DFT results

Crystal; Case; Method; d_min(H-Mo) [Å]; Bader charge on the hydrogen solute [e]; Δδ_n (normal expansion, relative to clean GB) [Å]
H impurity in the Σ19 (116)[1-10] symmetric tilt boundary of bcc molybdenum; at interstitial sites, 3.27 atoms nm⁻² of solute; r2SCAN; 1.96; -0.54; 0.09